Simulation summary

non-crystalline Ga2O3, Ga atom (neighbours O at 1.89, 1.89, 1.90, 1.93 and 1.95 Å; nearest metal Ga at 2.84 Å; 5.24 Å from the defect) at interstitial H (charge 0; as a hydroxyl; nearest metals Ga at 2.1 Å, Ga at 2.5 Å, Ga at 2.6 Å, Ga at 3.0 Å and Ga at 3.0 Å) by r²SCAN (remark: not checked against measurements; a learned potential made the glass; it may ionize in a larger cell; this method's Ga and In couplings were 30 to 70% too small in two measured radicals; the isotropic part lacks core polarization; this form is never the stable one in HSE06) -> A_iso(⁶⁹Ga) 90.6 MHz, gallium-69 principal hyperfine value of least magnitude 89.4 MHz, gallium-69 principal hyperfine parameter A of intermediate magnitude 89.5 MHz, ⁶⁹Ga HFC tensor principal value of greatest magnitude 92.8 MHz
non-crystalline InGaZnO4, Ga atom (neighbours O at 1.84, 1.85, 1.87 and 1.93 Å; nearest metal Ga at 2.72 Å; 4.49 Å from the defect) at an O vacancy (charge +1; the missing O was bonded to 1 In and 2 Ga; nearest metals Ga at 2.2 Å, In at 2.3 Å, Ga at 2.9 Å, In at 2.9 Å and Zn at 3.6 Å) by HSE06 on r2SCAN geometries (remark: not checked against measurements; a learned potential made the glass; this method's Ga and In couplings were 30 to 70% too small in two measured radicals; the isotropic part lacks core polarization; this form is never the stable one in HSE06) -> A_iso(⁶⁹Ga) 64.2 MHz, gallium-69 principal hyperfine value of least magnitude 60.8 MHz, gallium-69 principal hyperfine parameter A of intermediate magnitude 61.1 MHz, ⁶⁹Ga HFC tensor principal value of greatest magnitude 70.9 MHz